Compound & Symmetry & System & Functional & Lowest q = 0 optical phonon frequency ν$_{opt}$ (minus sign if imaginary) [cm^-1] \\
\hline
SrAl2PbO6 & R32 & - & MACE-MPA-0 (machine-learned potential) & -141.0 \\
cubic GaAs & - & under uniaxial strain of +2% in the [111] direction, other dimensions fixed & bond-order (force field) & 297.4 \\
Zn$_{2}$PI & No. 166 & - & MACE-MPA-0 (machine-learned potential) & -53.37 \\
Si-XII & - & 5 GPa & PET-OMAD-S (machine-learned potential) & 30.25 \\
Sc$_{2}$PCl$_{3}$ & No. 123 & - & PW91 & 75.14 \\
Pt2NCl & P-4m2 & - & MACE-MPA-0 (machine-learned potential) & 64.96 \\
SnCaO$_{2}$S & No. 123 & - & DFT-PBEsol & -224.9 \\
Sn$_{2}$ZnMgO$_{6}$ & No. 146 & - & rigid-ion Morse (force field) & 142.7 \\